Calculated properties

According to PBEsol, SrPb3Ge2Se8 (C2, no. 5) (remark: doubtful) has a me* of 0.64 m₀.
At the r²SCAN+D3(BJ)-ATM level, InSbTe2S (Cm, no. 8) (remark: doubtful: the gap is so narrow that the bands may be inverted) shows a me* of 0.27 m₀.
According to r²SCAN+D3(BJ)-ATM, the tantalum iridium aluminum antimonide Ta2Ir2AlSb (I-42d, no. 122) (remark: doubtful) has a me* of 0.29 m₀.
According to PBEsol, the lithium barium indium chloride LiBaInCl6 (P312, no. 149) has a me* of 0.66 m₀.
According to HSE12s, In3Al2PSb4 (R3m, no. 160) (remark: doubtful: the gap is so narrow that the bands may be inverted) has a me* of 0.06 m₀.
At the HSE06 level, Ag4Al3GaSe8 (P1) shows a me* of 0.16 m₀.
At the GAM level, the beryllium zinc sulfide BeZn4S5 (R3m, no. 160) shows a me* of 0.24 m₀.
At the MS1 level, Cs2MgBr2Cl2 (I4/mmm, no. 139) shows a me* of 0.42 m₀.
At the HSE06 level, AlGeP (P3m1, no. 156) shows a me* of 0.34 m₀.
At the GFN1-xTB (tight binding) level, W4S6TeSe (Pm, no. 6) (remark: doubtful: it relaxed to a cell whose proportions differ from the given one's by over 8%) shows a me* of 0.73 m₀.
According to LDA, the aluminum gallium telluride AlGaTe5 (I-4, no. 82) has a me* of 0.19 m₀.
According to r²SCAN+D3(BJ), a free-standing 2D crystal of bismuth telluride BiTe2 (C2/m, no. 12) (1L) has a me* of 0.20 m₀.
At the WC level, Mg2Hg2Te3Se (Pm) shows a me* of 0.08 m₀.
At the r²SCAN+rVV10 level, Y2Ga2I5Cl3 (P1, no. 1) (remark: doubtful) shows a me* of 1.24 m₀.
According to r²SCAN, La2Zr2O5Te2 (I4/mmm, no. 139) has a me* of 0.81 m₀.
According to r²SCAN, GaAl2B2As5 (R3m, no. 160) has a me* of 0.23 m₀.
According to PBEsol, Ta3NbN4O4 (C2) has a me* of 0.36 m₀.
At the HSEsol level, the cesium rubidium sodium arsenide CsRbNaAs (P63mc, no. 186) shows a me* of 0.15 m₀.
According to r²SCAN+D3(BJ), a free-standing 2D crystal of NbSe2IBr (P-1, no. 2) (1L) has a me* of 0.85 m₀.
At the HSE06 level, CuInTeS (P1, no. 1) shows a me* of 0.10 m₀.
At the r²SCAN level, the barium scandium aluminum oxide Ba6ScAl3O12 (Amm2, no. 38) shows a me* of 0.91 m₀.
At the r²SCAN-L level, a free-standing 2D crystal of Sn2PtS4Se2 (Cm, no. 8) (2L) shows a me* of 1.05 m₀.
At the HSEsol level, Na2LaSbTe4 (P2/m, no. 10) (remark: doubtful) shows a me* of 0.22 m₀.
According to LDA, Cd2Zn3S2Se3 (Imm2, no. 44) has a me* of 0.08 m₀.